Computed values

| Formula | Space group | Case | Method | Remark | Result |
|---|---|---|---|---|---|
| VSn2Se6 | R-3 | isolated sheet, 1 monolayer | rev-vdW-DF2 | doubtful: the cells may differ in a second way, such as a distortion that only some of them made, so their differences needn't come from the stated change | DOS within ~0.2 eV of EF 0.541 states/eV per atom |
| Hf2CSn | R3m | - | r²SCAN-L | - | DOS within ~0.2 eV of EF 0.345 states/eV per atom; avg. Fermi velocity vF 6.449 10⁵ m/s |
| ScAu4 | I4/m | (001) surface, 6.0 Å film | r²SCAN+SOC | doubtful | DOS within ~0.2 eV of EF 0.376 states/eV per atom |
| Sc3Pt2Ga3 | - | (10-10) film, about 12 Å thick (on the ordered crystal's own axes) | HISS | - | DOS within ~0.2 eV of EF 0.414 states/eV per atom |
| IrNiCu2(110) slab | P4mm | 3.7 Å thick film | r2SCAN | - | DOS within ~0.2 eV of EF 0.761 states/eV per atom; DOS spin polarization near EF -33.98 %; maximum atom-resolved spin moment 0.992 Bohr magnetons |
| MgPdF4 | - | thin (010)-oriented layer, ~13 Å thick ({110} of the parent tetragonal lattice), outermost F replaced by Cl | PBEsol | - | DOS within ~0.2 eV of EF 0.757 states/eV per atom |
| BaRh2Sb | R-3m | - | r²SCAN+rVV10 | - | DOS within ~0.2 eV of EF 0.399 states/eV per atom; avg. Fermi velocity vF 4.384 10⁵ m/s |
| SrPt2Zn4(001) slab | P42/mnm | 10.3 Å thick film | r²SCAN+SOC | - | DOS within ~0.2 eV of EF 0.301 states/eV per atom |
| Ca2IrZn6 | P-3m1 | (0001) surface, 11.9 Å film | optPBE-vdW | doubtful | DOS within ~0.2 eV of EF 0.475 states/eV per atom |
| Ba2IrNiZn6 | R-3m | - | HSE06 | - | DOS within ~0.2 eV of EF 0.217 states/eV per atom |
| Mo4BSi(110) slab | P4/mcc | 8.1 Å thick film | r²SCAN+SOC | - | DOS within ~0.2 eV of EF 0.778 states/eV per atom |
| ScGe3 | Cmcm | (001) surface, 3.8 Å film | LDA | - | DOS within ~0.2 eV of EF 0.277 states/eV per atom |
| Hf4FeGa | P4/mcc | (110) surface, 9.0 Å film | HSE06 | - | DOS within ~0.2 eV of EF 0.518 states/eV per atom |
| Sc3As2S(001) slab | Immm | 11.3 Å thick film | HSE06 | - | DOS within ~0.2 eV of EF 0.346 states/eV per atom |
| Zr2VC | P63/mmc | - | HSE03 | - | DOS within ~0.2 eV of EF 0.634 states/eV per atom; DOS spin polarization near EF -6.57 %; maximum atom-resolved spin moment 2.164 Bohr magnetons |
| Ca5Ag4Zn(101) slab | P4/mmm | 3.6 Å thick film | HSEsol | - | DOS within ~0.2 eV of EF 0.513 states/eV per atom |
| MgNi2In(10-10) slab | P63/mmc | 11.1 Å thick film | PBEsol | - | DOS within ~0.2 eV of EF 0.710 states/eV per atom |
| TiNi2Cu | P4/mmm | (110) surface, 4.3 Å film | HSE06 | - | DOS within ~0.2 eV of EF 0.347 states/eV per atom |
| Ni2AuCu(100) slab | I-4m2 | 3.7 Å thick film | HSE06 | - | DOS within ~0.2 eV of EF 0.162 states/eV per atom; DOS spin polarization near EF 34.90 %; maximum atom-resolved spin moment 1.006 Bohr magnetons |
| LaSn(001) slab | Cmcm | 6.6 Å thick film | PBEsol | - | DOS within ~0.2 eV of EF 1.405 states/eV per atom |
| SrAg2GaSi | - | thin (100)-oriented layer, slab thickness of about 9 Å, indexed in the ordered cell, Ag atoms nearest the surface replaced with Pd | HSE06 | - | DOS within ~0.2 eV of EF 0.367 states/eV per atom |
| Hf2Zr3C2N3 | I4/mmm | - | PBEsol | - | DOS within ~0.2 eV of EF 0.249 states/eV per atom |
| Y2PdGe | P21/m | - | optB88-vdW | - | DOS within ~0.2 eV of EF 0.402 states/eV per atom |
| Hf3C2O(100) slab | C2/m | 9.7 Å thick film | r2SCAN | - | DOS within ~0.2 eV of EF 0.488 states/eV per atom |